DFT results

| Formula | Space group | Case | Functional | Result |
|---|---|---|---|---|
| ZrGeTe4 | Cmc2_1 | -2.4% strain applied along the [001] axis | PBE+D3(BJ) | E_strained − E_unstrained 3.992 meV/atom; uniaxial stress (+ tensile, − compressive) -1.865 GPa |
| LaBiAl2O6 | I-42m | [100] axis strained by +1.5%, remaining dimensions unchanged | r²SCAN | E_strained − E_unstrained 2.530 meV/atom; uniaxial stress (+ tensile, − compressive) 5.344 GPa |
| Pb2WMoO8 | I-4 | biaxially strained by -1.5% in the (100) plane | PBE | E_strained − E_unstrained 1.973 meV/atom; average in-plane normal stress (+ tensile, − compressive) -1.223 GPa |
| quartz-type GeO2 | - | biaxially strained by +3% in the (0001) plane | PBEsol | E_strained − E_unstrained 4.091 meV/atom; average in-plane normal stress (+ tensile, − compressive) 1.842 GPa |
| LaLuY2O6 | P3m1 | biaxially strained by -2.25% in the (0001) plane | PBE | E_strained − E_unstrained 12.13 meV/atom; average in-plane normal stress (+ tensile, − compressive) -6.230 GPa |
| MnFe2Si | R-3m | biaxially strained by +0.75% in the (11-20) plane | MACE-MPA-0 (machine-learned potential) | E_strained − E_unstrained 1.493 meV/atom; average in-plane normal stress (+ tensile, − compressive) 2.895 GPa |
| PbHfO3 | P4mm | -0.8% strain applied along the [001] axis | PET-OMat-S (machine-learned potential) | E_strained − E_unstrained 0.473 meV/atom; uniaxial stress (+ tensile, − compressive) -1.337 GPa |
| LaPd2Sb2 | P4/nmm | biaxially strained by -0.5% in the (100) plane | MACE-MPA-0 (machine-learned potential) | E_strained − E_unstrained 0.387 meV/atom; average in-plane normal stress (+ tensile, − compressive) -0.536 GPa |
| LiCaGa | P-6m2 | -1.6% biaxial strain in the (0001) plane | PET-OMat-S (machine-learned potential) | E_strained − E_unstrained 2.238 meV/atom; average in-plane normal stress (+ tensile, − compressive) -0.904 GPa |
| defect chalcopyrite HgGa2Se4 | I-4 | -1.5% strain applied along the [001] axis | CHGNet 0.3.0+D3(BJ) (machine-learned potential) | E_strained − E_unstrained 0.421 meV/atom; uniaxial stress (+ tensile, − compressive) -0.322 GPa |
| Zn2SeTe | P3m1 | -0.5% biaxial strain in the (11-20) plane | PBEsol+U | E_strained − E_unstrained 0.494 meV/atom; average in-plane normal stress (+ tensile, − compressive) -0.523 GPa |
| PbSiGe6 | Amm2 | +0.8% strain applied along the [010] axis | GFN1-xTB (tight binding) | E_strained − E_unstrained 0.355 meV/atom; uniaxial stress (+ tensile, − compressive) 0.547 GPa |